Computed values

Formula	Space group	Case	Functional	Calculated smallest direct gap [eV]	experiment
Ga4As3Sb	Cm	(010) surface, 8.2 Å film	DFT (PBEsol)	1.322	GaAs0.75Sb0.25 (alloy, F-43m): band gap 1.08 eV (film, 300 K, photoemission)
cubic NaAsF$_6$	Fm$\bar{3}$m, no. 225	(001) surface plane, 4.0 Å thick film	HSE06 hybrid DFT	7.870	-
Al2PAs	R3m	(11-20) surface, 7.9 Å film	HSE06+D3(BJ)	2.290	-
orthorhombic ordered GaP$_{0.8}$As$_{0.2}$	Imm2, no. 44	(100) surface plane, 5.9 Å thick film	DFT-LDA	0.642	GaP0.8As0.2 (alloy, F-43m): smallest direct gap 2.44 eV (polycrystal, 1e+17 carriers per cm³, 300 K, electroreflectance)